Simulation summary

PBE0-D3(BJ)//ωB97X-D3(BJ) gives gaseous CHClI2 (name: chlorodiiodomethane) a vertical ionization energy of 9.13 eV.
r2SCAN-D4//ωB97X-D3(BJ) predicts that gaseous BMe(NEtMe) (name: (ethylmethylamido)(methyl)boron) (remark: not checked against measurements) has a vertical ionization energy of 7.02 eV and an adiabatic IP of 5.64 eV.